Computed values

According to r²SCAN+rVV10, a gain peak (mostly the Ge-H stretch of GeH bonded to Ge and two Si) in the infrared difference spectrum (after less before, reacting groups only, field normal to the surface, 20 cm-1 line width) of the step AsH3(g) → AsH2* + H* (at the two atoms of one dimer (bare Ge and bare Ge)) on otherwise hydrogen-saturated 2×1 silicon (001) surface (2.4 nm² cell) (remark: the product may have lower forms) has a harm. freq. of 2062 1/cm.
According to PBEsol, the band of the antisymmetric deformation of CH3 bonded to O (6 modes per cell) at the reacting site after the step O-H* + Hf(OMe)4 → O-Hf(OMe)3* + MeOH on alpha-cristobalite SiO2 (101) surface carrying 4.9 × 10¹⁴ single silanols/cm² (1.6 nm² cell) (remark: such values missed their lab check in r2SCAN+rVV10; the product may have lower forms) has a mean harmonic wavenumber weighted by IR intensity of 1423 1/cm.